{"compound": "bare (100) face of TiN", "system": "reaction AlHMe2 → AlMe2* + H* (AlHMe2 = hydridodimethylaluminium), surface cell area 1.16 nm², p = 10 Pa", "method": "transition-state theory on optB88-vdW//r2SCAN+rVV10", "remark": "r2SCAN+rVV10 missed its lab check on sticking probabilities; with estimated vibrations", "log10 of the rate constant of the reaction from the adsorbed state in s⁻¹ (250 °C)": -3.9}
{"compound": "clean Co(0001)", "system": "reaction [C6H5N]H* + Ru(EtCp)2 → [C6H5N]Ru(EtCp)* + EtCpH (Ru(EtCp)2 = bis(ethylcyclopentadienyl)ruthenium) at a full inhibitor layer of aniline (bound by aniline → C6H6N* + ½ H2; 2.0 per nm²), surface cell area 1.47 nm², p = 10 Pa", "method": "transition-state theory on rev-vdW-DF2//r2SCAN+rVV10", "remark": "not checked against measurements; with estimated vibrations", "log10 of the rate constant of the reaction from the adsorbed state in s⁻¹ (250 °C)": -9.7}
{"compound": "a-HfO2 slab with 6.7 surface OH per nm²", "system": "reaction O-H* + Ru(C6H6)(chd) → O-Ru(chd)(C6H6·H)* (Ru(C6H6)(chd) = (benzene)(1,3-cyclohexadiene)ruthenium), surface cell area 1.19 nm², p = 10 Pa", "method": "transition-state theory on rev-vdW-DF2//r2SCAN+rVV10", "remark": "this method missed its lab check on sticking probabilities; a lower path may exist; one patch of a glass that a learned potential made; with estimated vibrations", "log10 of the rate constant of the reaction from the adsorbed state in s⁻¹ (250 °C)": -5.6}
{"compound": "clean Ru(0001)", "system": "reaction EtI → I* + C2H5* (EtI = iodoethane), surface cell area 1.01 nm², p = 10 Pa", "method": "transition-state theory on rev-vdW-DF2//r2SCAN+rVV10", "remark": "this method missed its lab check on sticking probabilities; its electronic state is in doubt; with estimated vibrations", "log10 of the rate constant of the reaction from the adsorbed state in s⁻¹ (250 °C)": 11.9}
{"compound": "a-Si3N4 surface bearing 4.3 NH2 groups and 4.3 NH groups per nm²", "system": "reaction [C5H7O2]* + RuCp2 → C5H5* + [C5H7O2]Ru(C5H5) (RuCp2 = bis(cyclopentadienyl)ruthenium) at a full inhibitor layer of acetylacetone (enol) (bound by Hacac + NH2* → C5H7O2* + NH3; 3.4 per nm²), surface cell area 1.16 nm², p = 10 Pa", "method": "transition-state theory on optB88-vdW//r2SCAN+rVV10", "remark": "not checked against measurements; from a constrained structure, not a true saddle; its edge-sharing tetrahedra may be unusually reactive; one patch of a glass that a learned potential made; the slab has a lower form; with estimated vibrations", "log10 of the rate constant of the reaction from the adsorbed state in s⁻¹ (250 °C)": -53.6}
{"compound": "clean Cu(111)", "system": "reaction Ru(tmm)(CO)3 → Ru(CO)3* + tmm* (Ru(tmm)(CO)3 = tricarbonyl(trimethylenemethane)ruthenium) at a full inhibitor layer of benzotriazole (bound by benzotriazole → C6H4N3* + ½ H2; 4.7 per nm²), surface cell area 1.48 nm², p = 10 Pa", "method": "transition-state theory on optB88-vdW//r2SCAN+rVV10", "remark": "not checked against measurements; a surface atom is drawn up, over an unknown barrier; from a constrained structure, not a true saddle; its electronic state is in doubt; with estimated vibrations", "log10 of the rate constant of the reaction from the adsorbed state in s⁻¹ (250 °C)": -20.2}
{"compound": "methyl-terminated amorphous SiO2 with residual OH (2.8 Si-CH3 and 1.4 OH per nm²), a model of SiOCH", "system": "reaction O-H* + Ru(chd)(CO)3 → O-Ru(CO)3(chd·H)* (Ru(chd)(CO)3 = tricarbonyl(1,3-cyclohexadiene)ruthenium) at a full inhibitor layer of (dimethylamino)trimethylsilane (bound by SiMe3(NMe2) + H* → SiC3H9* + C2H7N; 0.7 per nm²), surface cell area 1.45 nm², p = 10 Pa", "method": "transition-state theory on optB88-vdW//r2SCAN+rVV10", "remark": "not checked against measurements; from a constrained structure, not a true saddle; one patch of a glass that a learned potential made; the slab may have a lower form; with estimated vibrations", "log10 of the rate constant of the reaction from the adsorbed state in s⁻¹ (250 °C)": -26.2}
{"compound": "bare W(110)", "system": "reaction Ru(EtCp)(NC4H4) → Ru(EtCp)* + NC4H4* (Ru(EtCp)(NC4H4) = (ethylcyclopentadienyl)(pyrrolyl)ruthenium), 1.13 nm² cell, gas at 10 Pa", "method": "transition-state theory on rev-vdW-DF2//r2SCAN+rVV10", "remark": "this method missed its lab check on sticking probabilities; a higher saddle may lie on the way; crowded by its periodic images; the adsorbed molecule has a nearly broken bond", "log10 of the rate constant of the reaction from the adsorbed state in s⁻¹ (250 °C)": 1.3}
{"compound": "a-Al2O3 slab with 7.2 surface OH per nm²", "system": "reaction SiH3Me → SiH2Me* + H* (SiH3Me = methylsilane), surface cell area 1.11 nm², p = 10 Pa", "method": "transition-state theory on HSE06-D3(BJ)//r2SCAN+rVV10", "remark": "r2SCAN+rVV10 missed its lab check on sticking probabilities; includes a surface proton's move; one patch of a glass that a learned potential made; the slab has a lower form; with estimated vibrations", "log10 of the rate constant of the reaction from the adsorbed state in s⁻¹ (250 °C)": 0.6}
{"compound": "a-MoO3 surface (4.1 OH nm⁻²) representing the native oxide of molybdenum", "system": "reaction Hf(NMe2)4 → Hf(NMe2)3* + NMe2* (Hf(NMe2)4 = tetrakis(dimethylamido)hafnium) at a full inhibitor layer of acetic acid (bound by AcOH + OH* → C2H3O2* + H2O; 4.1 per nm²), surface cell area 1.46 nm², p = 10 Pa", "method": "transition-state theory on rev-vdW-DF2//r2SCAN+rVV10", "remark": "not checked against measurements; a lower path may exist; from a constrained structure, not a true saddle; includes a rearrangement of the surface; one patch of a glass that a learned potential made; other bonds change too; the reference layer relaxed to a lower form; with estimated vibrations", "log10 of the rate constant of the reaction from the adsorbed state in s⁻¹ (250 °C)": 8.0}
{"compound": "wurtzite CoO(0001) with 5.7 bridging OH per nm² (a model of cobalt's native oxide)", "system": "reaction O-H* + Hf(NMe2)4 → O-Hf(NMe2)3* + HNMe2 (Hf(NMe2)4 = tetrakis(dimethylamido)hafnium) at a full inhibitor layer of aniline (bound by aniline + OH* → C6H6N* + H2O; 3.6 per nm²), less one molecule per cell,, 1.40 nm² cell, gas at 10 Pa", "method": "transition-state theory on rev-vdW-DF2//r2SCAN+rVV10", "remark": "not checked against measurements; the reference layer relaxed to a lower form; this method nearly closes the oxide's gap; with estimated vibrations", "log10 of the rate constant of the reaction from the adsorbed state in s⁻¹ (250 °C)": 0.5}
{"compound": "a-Ta2O5 slab with 4.7 surface OH per nm²", "system": "reaction O-[C3H9Si]* + MoO2Cl2 → O-MoOCl2(O[C3H9Si])* at a full inhibitor layer of (dimethylamino)trimethylsilane (bound by SiMe3(NMe2) + H* → SiC3H9* + C2H7N; 3.9 per nm²), less one molecule per cell,, surface cell area 1.27 nm², p = 10 Pa", "method": "transition-state theory on optB88-vdW//r2SCAN+rVV10", "remark": "not checked against measurements; one patch of a glass that a learned potential made; the slab has a lower form; with estimated vibrations", "log10 of the rate constant of the reaction from the adsorbed state in s⁻¹ (400 °C)": -1.4}
{"compound": "clean Mo(110)", "system": "reaction [C2H5O]* + Hf(NMe2)4 → NMe2* + [C2H5O]Hf(NMe2)3 (Hf(NMe2)4 = tetrakis(dimethylamido)hafnium) at a full inhibitor layer of ethanol (bound by EtOH → C2H5O* + ½ H2; 5.9 per nm²), surface cell area 1.54 nm², p = 10 Pa", "method": "transition-state theory on optB88-vdW//r2SCAN+rVV10", "remark": "not checked against measurements; an unconfirmed saddle; with estimated vibrations", "log10 of the rate constant of the reaction from the adsorbed state in s⁻¹ (250 °C)": -14.3}
{"compound": "hydroxylated monoclinic ZrO2(-111), with 4.5 bridging OH per nm²", "system": "reaction [C5H13O2Si]* + HfCl4 → Cl* + [C5H13O2Si]HfCl3* at a full inhibitor layer of trimethoxy(propyl)silane (bound by Si(nPr)(OMe)3 + H* → SiC5H13O2* + CH4O; 2.3 per nm²), 1.33 nm² cell, gas at 10 Pa", "method": "transition-state theory on optB88-vdW//r2SCAN+rVV10", "remark": "not checked against measurements; from a constrained structure, not a true saddle; the constraint may raise the top; with estimated vibrations", "log10 of the rate constant of the reaction from the adsorbed state in s⁻¹ (250 °C)": 0.0}